{"compound": "melt-quenched amorphous Ge32S68", "method": "DFT (r2SCAN)", "remark": "a learned potential made the glass", "static dielectric constant": 6.01}
{"compound": "amorphous Zr89Sr11 oxide", "method": "DFT (r2SCAN)", "remark": "a learned potential made the glass", "static dielectric constant": 22.9}
{"compound": "melt-quenched amorphous 86.4SiO2·13.6Li2O", "method": "DFT (r2SCAN)", "remark": "a learned potential made the glass", "static dielectric constant": 4.99}
{"compound": "melt-quenched amorphous La0.8Zr0.2O1.286N0.209", "method": "DFT (r2SCAN)", "remark": "a learned potential made the glass", "static dielectric constant": 25.6}
{"compound": "amorphous Si71B29 oxide", "method": "DFT (r2SCAN)", "remark": "a learned potential made the glass", "static dielectric constant": 3.66}
{"compound": "amorphous Hf56Zr32Al12 oxynitride with 11% N", "method": "DFT (r2SCAN)", "remark": "a learned potential made the glass", "static dielectric constant": 19.9}
{"compound": "melt-quenched amorphous 51.4HfO2·34.3TiO2·14.3Al2O3", "method": "DFT (r2SCAN)", "remark": "a learned potential made the glass", "static dielectric constant": 17.9}
{"compound": "melt-quenched amorphous 77.3HfO2·22.7La2O3", "method": "DFT (r2SCAN)", "remark": "a learned potential made the glass", "static dielectric constant": 21.7}
{"compound": "melt-quenched amorphous 70SnO2·25ZnO·5SiO2", "method": "DFT (r2SCAN)", "remark": "a learned potential made the glass", "static dielectric constant": 13.7}
{"compound": "melt-quenched amorphous 76.5SiO2·23.5La2O3", "method": "DFT (r2SCAN)", "remark": "a learned potential made the glass", "static dielectric constant": 11.3}
{"compound": "amorphous Nb77Al23 oxide", "method": "DFT (r2SCAN)", "remark": "a learned potential made the glass", "static dielectric constant": 16.6}
{"compound": "melt-quenched amorphous 41ZnO·40SnO2·19ZrO2", "method": "DFT (r2SCAN)", "remark": "a learned potential made the glass", "static dielectric constant": 15.8}
{"compound": "amorphous Zr44La22Al20Hf14 oxide", "method": "DFT (r2SCAN)", "remark": "a learned potential made the glass", "static dielectric constant": 19.2}
{"compound": "melt-quenched amorphous 27.7Nb2O5·26.2Ta2O5·46.2ZrO2", "method": "DFT (r2SCAN)", "remark": "a learned potential made the glass", "static dielectric constant": 22.8}
{"compound": "melt-quenched amorphous C50H50 (at.%, mass density 2.050 g cm⁻³)", "method": "DFT (r2SCAN)", "remark": "a learned potential made the glass", "static dielectric constant": 4.77}
{"compound": "melt-quenched amorphous Ge13Si32Te55", "method": "DFT (r2SCAN)", "remark": "a learned potential made the glass", "static dielectric constant": 13.1}